Simulation summary

According to transition-state theory on r2SCAN+rVV10, the reaction Hf(OtBu)4 → C16H35HfO4* + H* (by C-H scission; Hf(OtBu)4 = tetrakis(tert-butoxo)hafnium) at a full inhibitor layer of butanal (bound by butanal → C4H7O* + ½ H2; 3.8 per nm²), less one molecule per cell, on clean Ru(0001) surface (1.57 nm² surface unit cell, gas-phase pressure of 10 Pa) (remark: not checked against measurements; assumes that the H is carried off; with estimated vibrations) has a log10 of the net rate per site in s⁻¹, ignoring competing reactions (150 °C) of 0.0, a log10 of the net rate per site in s⁻¹, ignoring competing reactions (250 °C) of -1.1 and a log10 of the net rate per site in s⁻¹, ignoring competing reactions (350 °C) of -1.8.

According to transition-state theory on r2SCAN+rVV10, the reaction O-H* + AlCl3 → O-AlCl2* + HCl on amorphous SiO2 with 4.1×10¹⁴ OH/cm² (1.45 nm² surface unit cell, gas-phase pressure of 10 Pa) (remark: this method missed its lab check on sticking probabilities; one patch of a glass that a learned potential made; the adsorbed and transition states count from slightly different forms of the surface; the slab has a lower form) has a log10 of the net rate per site in s⁻¹, ignoring competing reactions (150 °C) of 4.1, a log10 of the net rate per site in s⁻¹, ignoring competing reactions (250 °C) of 4.3, a log10 of the net rate per site in s⁻¹, ignoring competing reactions (350 °C) of 4.3 and a log10 of the net rate per site in s⁻¹, ignoring competing reactions (450 °C) of 4.2.

According to transition-state theory on optB88-vdW//r2SCAN+rVV10, the reaction O-H* + HfCp2Me2 → O-Hf(C5H5)Me2* + CpH (HfCp2Me2 = bis(cyclopentadienyl)dimethylhafnium) at a full inhibitor layer of aniline (bound by aniline + OH* → C6H6N* + H2O; 4.2 per nm²) on amorphous HfO2 with 6.7×10¹⁴ OH/cm² (1.19 nm² surface unit cell, gas-phase pressure of 10 Pa) (remark: not checked against measurements; from a constrained structure, not a true saddle; one patch of a glass that a learned potential made; the final products' energy is unknown; with estimated vibrations) has a log10 of the net rate per site in s⁻¹, ignoring competing reactions (150 °C) of -63.7, a log10 of the net rate per site in s⁻¹, ignoring competing reactions (250 °C) of -52.0 and a log10 of the net rate per site in s⁻¹, ignoring competing reactions (350 °C) of -44.1.

According to transition-state theory on r2SCAN+rVV10, the reaction Mo(NMe2)4 → Mo(NMe2)3* + NMe2* (Mo(NMe2)4 = tetrakis(dimethylamido)molybdenum) at a full inhibitor layer of aniline (bound by aniline → C6H6N* + ½ H2; 2.0 per nm²), less one molecule per cell, on clean W(110) surface (1.48 nm² surface unit cell, gas-phase pressure of 10 Pa) (remark: not checked against measurements; with estimated vibrations) has a log10 of the net rate per site in s⁻¹, ignoring competing reactions (150 °C) of 4.2, a log10 of the net rate per site in s⁻¹, ignoring competing reactions (250 °C) of 4.1 and a log10 of the net rate per site in s⁻¹, ignoring competing reactions (350 °C) of 4.1.

According to transition-state theory on r2SCAN+rVV10, the reaction RuO4 → RuO3* + O* on bare tetragonal W2N(001), of the β-Mo2N type (1.46 nm² cell, gas at 10 Pa) (remark: this method missed its lab check on sticking probabilities; a higher saddle may lie on the way; a structure isn't fully relaxed; other bonds change too; the product can fall back, so it assumes a further step that takes 1 s; the product is barely a minimum; the saddle may be that of another motion; the slab has a lower form) has a log10 of the net rate per site in s⁻¹, ignoring competing reactions (150 °C) of -11.1, a log10 of the net rate per site in s⁻¹, ignoring competing reactions (250 °C) of -8.8, a log10 of the net rate per site in s⁻¹, ignoring competing reactions (350 °C) of -7.2 and a log10 of the net rate per site in s⁻¹, ignoring competing reactions (450 °C) of -6.1.

According to transition-state theory on optB88-vdW//r2SCAN+rVV10, the reaction O-H* + HfCp(OMe)3 → O-Hf(C5H5)(OMe)2* + MeOH (with further changes of bonds; HfCp(OMe)3 = (cyclopentadienyl)trimethoxohafnium) on O-covered TiN(111) (1 ML O in the sites the next N layer would occupy), 1/3 of the O carrying H (0.93 nm² surface unit cell, gas-phase pressure of 10 Pa) (remark: r2SCAN+rVV10 missed its lab check on sticking probabilities; an upper limit; crowded by its periodic images; no saddle was found; other bonds change too) has a log10 of the net rate per site in s⁻¹, ignoring competing reactions (150 °C) of 4.1, a log10 of the net rate per site in s⁻¹, ignoring competing reactions (250 °C) of 4.1, a log10 of the net rate per site in s⁻¹, ignoring competing reactions (350 °C) of 4.1 and a log10 of the net rate per site in s⁻¹, ignoring competing reactions (450 °C) of 4.0.

According to transition-state theory on HSE06-D3(BJ)//r2SCAN+rVV10, the reaction Mo(PhEt)2 → Mo(PhEt)* + PhEt (Mo(PhEt)2 = bis(ethylbenzene)molybdenum) at a full inhibitor layer of acetic acid (bound by AcOH + NH2* → C2H3O2* + NH3; 4.3 per nm²), less one molecule per cell, on NH2/NH-terminated amorphous Si3N4 (4.3 NH2/nm², 4.3 NH/nm²) (1.16 nm² surface unit cell, gas-phase pressure of 10 Pa) (remark: not checked against measurements; from a constrained structure, not a true saddle; its edge-sharing tetrahedra may be unusually reactive; one patch of a glass that a learned potential made; other bonds change too; the slab has a lower form; the true top may be higher; with estimated vibrations) has a log10 of the net rate per site in s⁻¹, ignoring competing reactions (150 °C) of -16.9, a log10 of the net rate per site in s⁻¹, ignoring competing reactions (250 °C) of -14.4 and a log10 of the net rate per site in s⁻¹, ignoring competing reactions (350 °C) of -12.6.

At the transition-state theory on HSE06-D3(BJ)//r2SCAN+rVV10 level, the reaction [C4H4N]* + MoO2Cl2 → Cl* + [C4H4N]MoO2Cl at a full inhibitor layer of pyrrole (bound by pyrrole + OH* → C4H4N* + H2O; 2.7 per nm²) on amorphous Al2O3 with 7.2×10¹⁴ OH/cm² (1.11 nm² surface unit cell, gas-phase pressure of 10 Pa) (remark: not checked against measurements; one patch of a glass that a learned potential made; the slab has a lower form; with estimated vibrations) shows a log10 of the net rate per site in s⁻¹, ignoring competing reactions (250 °C) of -4.0, a log10 of the net rate per site in s⁻¹, ignoring competing reactions (400 °C) of -3.4 and a log10 of the net rate per site in s⁻¹, ignoring competing reactions (550 °C) of -3.0.

At the transition-state theory on optB88-vdW//r2SCAN+rVV10 level, the reaction [C4H7O]* + Ru(EtCp)2 → EtCp* + [C4H7O]Ru(EtCp)* (Ru(EtCp)2 = bis(ethylcyclopentadienyl)ruthenium) at a full inhibitor layer of butanal (bound by butanal → C4H7O* + ½ H2; 5.9 per nm²) on bare Mo(110) (1.54 nm² cell, gas at 10 Pa) (remark: not checked against measurements; from a constrained structure, not a true saddle; the final products' energy is unknown; with estimated vibrations) shows a log10 of the net rate per site in s⁻¹, ignoring competing reactions (150 °C) of -91.6, a log10 of the net rate per site in s⁻¹, ignoring competing reactions (250 °C) of -74.4 and a log10 of the net rate per site in s⁻¹, ignoring competing reactions (350 °C) of -62.6.

According to transition-state theory on rev-vdW-DF2//r2SCAN+rVV10, the reaction HfCp(NMe2)3 → Hf(C5H5)(NMe2)2* + NMe2* (HfCp(NMe2)3 = (cyclopentadienyl)tris(dimethylamido)hafnium) at a full inhibitor layer of HCOOH (bound by HCOOH → CHO2* + ½ H2; 6.7 per nm²) on clean Cu(111) surface (1.48 nm² surface unit cell, gas-phase pressure of 10 Pa) (remark: not checked against measurements; a lower path may exist; a surface atom is drawn up, over an unknown barrier; from a constrained structure, not a true saddle; the final products' energy is unknown; the inhibitors move aside, over an unknown barrier; with estimated vibrations) has a log10 of the net rate per site in s⁻¹, ignoring competing reactions (150 °C) of -20.8, a log10 of the net rate per site in s⁻¹, ignoring competing reactions (250 °C) of -17.9 and a log10 of the net rate per site in s⁻¹, ignoring competing reactions (350 °C) of -15.9.

At the transition-state theory on r2SCAN+rVV10 level, the reaction [C5H7O2]* + Ru(tmm)(CO)3 → [C5H7O2]Ru(tmm)(CO)2* + CO (Ru(tmm)(CO)3 = tricarbonyl(trimethylenemethane)ruthenium) at a full inhibitor layer of acetylacetone (enol) (bound by Hacac + OH* → C5H7O2* + H2O; 3.0 per nm²) on hydroxylated monoclinic ZrO2(-111), with 4.5 bridging OH per nm² (1.33 nm² cell, gas at 10 Pa) (remark: not checked against measurements; from a constrained structure, not a true saddle; the final products' energy is unknown; with estimated vibrations) shows a log10 of the net rate per site in s⁻¹, ignoring competing reactions (150 °C) of -55.1, a log10 of the net rate per site in s⁻¹, ignoring competing reactions (250 °C) of -44.6 and a log10 of the net rate per site in s⁻¹, ignoring competing reactions (350 °C) of -37.5.

At the transition-state theory on r2SCAN+rVV10 level, the reaction SiMe3(NMe2) → SiMe3* + NMe2* (SiMe3(NMe2) = (dimethylamino)trimethylsilane) on wurtzite CoO(0001) with 5.7 bridging OH per nm² (a model of native cobalt oxide) (1.40 nm² surface unit cell, gas-phase pressure of 10 Pa) (remark: this method missed its lab check on sticking probabilities; a higher saddle may lie on the way; no saddle was found; the product can fall back, so it assumes a further step that takes 1 s; with estimated vibrations) shows a log10 of the net rate per site in s⁻¹, ignoring competing reactions (150 °C) of -2.4, a log10 of the net rate per site in s⁻¹, ignoring competing reactions (250 °C) of -4.7, a log10 of the net rate per site in s⁻¹, ignoring competing reactions (350 °C) of -6.2 and a log10 of the net rate per site in s⁻¹, ignoring competing reactions (450 °C) of -7.3.